Calculated properties

elemental silicon, Ta<sub>Si</sub> center, charge 0, spin 1/2, about D2d symmetry, nucleus: Si with 4 Si at 2.35 to 2.36 Å, 3.9 Å from the atom with the most spin, mean of 8 alike; r2SCAN on HSE06 geometries (remark: the isotropic part lacks core polarization); ²⁹Si isotropic hyperfine coupling constant -36.9 MHz; b(²⁹Si) (A∥ = a + 2b) -1.24 MHz